r2SCAN+U run on CsRbNi2Cr3O12 in P213, no. 198 finished: density = 4.08 g/cm³, energy above competing phases = -15 meV/atom
HSE06 run on Na6Ni3Si34 in R-3m, no. 166 finished: magnetic moment = 0.00 μB per atom